DFT results

1. ErZnAsO (space group R-3m), using the LaZnAsO cell parameters: GGA-PBEsol (remark: doubtful) density of states within about 0.2 eV of the Fermi energy 1.828 states/eV per atom
2. 1T-niobium(IV) selenide: BEEF-vdW density of states within about 0.2 eV of the Fermi energy 0.641 states/eV per atom, Fermi velocity averaged over the Fermi surface 4.264 10⁵ m/s
3. ordered HgSe₀.₅Te₀.₅ (space group R3m): r2SCAN+rVV10 density of states within about 0.2 eV of the Fermi energy 0.412 states/eV per atom, Fermi velocity averaged over the Fermi surface 4.920 10⁵ m/s
4. GaGeSb (space group R-3m): SG4 density of states within about 0.2 eV of the Fermi energy 0.121 states/eV per atom
5. Ni₃In (space group P6₃/mmc): r²SCAN density of states within about 0.2 eV of the Fermi energy 0.845 states/eV per atom, DOS spin polarization near E_F -60.40 %, highest spin moment of any atom 0.323 Bohr magnetons
6. La2CoCuC (space group P4/mmm): r²SCAN density of states within about 0.2 eV of the Fermi energy 0.481 states/eV per atom, intraband plasma frequency ω_p (isotropic average) 3.869 eV, intraband plasma energy for polarisation parallel to the basal plane 3.521 eV, c-axis Drude plasma frequency 4.485 eV, direction-averaged ρλ 17.14 10⁻¹⁶ Ω m², ab-plane ρ × λ 20.54 10⁻¹⁶ Ω m²
7. HfPdAgAl (space group F-43m), at 10 GPa: LDA density of states within about 0.2 eV of the Fermi energy 0.369 states/eV per atom, Fermi velocity averaged over the Fermi surface 5.333 10⁵ m/s
8. CaNiGa6 (space group P4/mmm), on the lattice of CaAuGa6: BLYP density of states within about 0.2 eV of the Fermi energy 0.387 states/eV per atom
9. Sc₃Zn₂Ga (space group P-3m1), -0.8% (0001) biaxial strain: BLYP density of states within about 0.2 eV of the Fermi energy 0.823 states/eV per atom
10. BeTe (space group Fm-3m): HSE density of states within about 0.2 eV of the Fermi energy 0.218 states/eV per atom, Fermi velocity averaged over the Fermi surface 7.071 10⁵ m/s
11. IrAl5 (space group Pmmm), +1.6% biaxial strain in the (010) plane: r²SCAN density of states within about 0.2 eV of the Fermi energy 0.337 states/eV per atom, E_strain 5.025 meV per atom, average of the two in-plane principal stresses (tension taken as positive) 3.225 GPa
12. Ni₂AgSb (space group Fm-3m): GGA-PBEsol density of states within about 0.2 eV of the Fermi energy 0.562 states/eV per atom, Fermi velocity averaged over the Fermi surface 5.700 10⁵ m/s, modulus of rigidity (Hill average) 32.30 GPa, Hill Young's modulus E_H 90.67 GPa, elastic modulus C11 173.7 GPa, elastic modulus C12 147.8 GPa